With r2SCAN meta-GGA, we obtain for an extra Li atom in hydrogenated amorphous silicon, with 10% H (charge +1, mean over cells' lowest sites) (remark: a learned potential made the glass) a total magnetic moment of 0 μB.
With r2SCAN+rVV10 on rescaled rev-vdW-DF2 geometries, we obtain for stepped Mo(321) with one Mo atom at a depth of 2.3 Å replaced by S (remark: the same calculation in rev-vdW-DF2 missed its lab check on pure metals) an incorporation energy of S in place of Mo (vs. gaseous H₂S less H₂ for S, crystalline Mo for the removed atom) of 1.10 eV and an energy of segregation from the corresponding site 4.0 Å deep to this site (negative if favorable) of -0.44 eV.
Calculations on the reaction O-H* + Ru(EtCp)2 → O-Ru(EtCp)* + EtCpH (Ru(EtCp)2 = bis(ethylcyclopentadienyl)ruthenium) at a full inhibitor layer of (dimethylamino)dimethyl(octyl)silane (bound by SiMe2(nOct)(NMe2) + H* → SiC10H23* + C2H7N; 0.7 per nm²) on methylated a-SiO₂ representing SiOCH, with surface densities of 2.8 nm⁻² for Si-CH₃ and 1.4 nm⁻² for OH (10 Pa gas pressure, 1.45 nm² cell) with transition-state theory on ωB97M-V//r2SCAN+rVV10 (remark: not checked against measurements; one patch of a glass that a learned potential made; the slab may have a lower form; with estimated vibrations) yield a base-10 logarithm of the per-site net rate in s⁻¹ at 150 °C, assuming no competing reactions of -26.2, a base-10 logarithm of the per-site net rate in s⁻¹ at 250 °C, assuming no competing reactions of -20.4 and a base-10 logarithm of the per-site net rate in s⁻¹ at 350 °C, assuming no competing reactions of -16.6.
Calculations on an O atom (bonded to 1 Ga and 2 Zn; 3.99 Å from the defect) at an O vacancy holding one H (charge -1; as H on metal; the missing O was bonded to 1 Ga and 2 Zn; nearest metals Zn at 1.8 Å, Zn at 2.1 Å, Zn at 2.7 Å, Zn at 2.7 Å and Ga at 2.9 Å) in a-GaZnO (Ga:Zn = 1:5) with HSE06 on r2SCAN geometries (remark: such values missed their lab check; a learned potential made the glass; metals trap two of the electrons, and in HSE06 such forms are almost never as stable as charge +1) yield a C_Q (e²qQ/h) of ¹⁷O of 4.77 MHz.
Calculations on a boron interstitial in 4H-carborundum (4H host, defect with charge +1 and trigonal C3v symmetry) with HSE06 at r2SCAN's lattice yield an average B–C bond length over 3 bonds to the defect B of 1.733 Å.
Calculations on a Ga atom (bonded to 5 O at 1.87 to 2.05 Å) in amorphous indium gallium zinc oxide with an atomic ratio of In:Ga:Zn = 2:3:1 (defect-free, melt-quenched sample 2) with r2SCAN with semicore states (remark: such values missed their lab check; a learned potential made the glass) yield a ⁷¹Ga quadrupole coupling constant (C_Q) of -21.0 MHz.
With r2SCAN-D4//ωB97X-D3(BJ), we obtain for the Os⁻ + H channel of DEA to gaseous OsH (remark: not checked against measurements) a thermochemical reaction threshold ΔE(0 K) of 1.60 eV.
Calculations on the gas-phase transition state leading from HfCl₄ + Si(OCH₃)(OSiH₃)₃ to Hf(CH₃O)Cl₃ + SiCl(OSiH₃)₃ (singlet path; second reactant: a molecular model of a methoxy group; surface modeled: silica) with ωB97X-D3(BJ) (remark: another of the model's groups binds in the highest saddle, which may lie too low) yield an interatomic distance R(Hf-Cl) of the cleaving bond of 2.65 Å, a Mayer bond order of the scissile hafnium–chlorine bond of 0.49, an interatomic distance R(Si-O) of the cleaving bond of 1.76 Å, a Mayer bond order of the scissile silicon–oxygen bond of 0.81, a r_Hf–O (forming bond) of 2.17 Å and a Mayer bond index for the forming Hf-O bond of 0.48.